Calculated properties

We ran HSE on Cr on Ti's site in anatase TiO2 in I41/amd (in its lowest form at each charge) (remark: an unsure charge correction; the supercell may bias an open shell's anisotropy; not checked against measurements) and found that its formation enthalpy change ΔH_f of the defect (q = -1, E_F = E_VBM) at +1.5% hydrostatic volumetric strain is 3 meV, its strain-induced shift in formation energy under +2% in-plane biaxial strain on (001), q = -1, E_F = E_VBM is -161 meV and its ΔE_form (+1% strain, uniaxial stress ∥ [100], q = -1, E_F at VBM, most stable orientation) is -32 meV.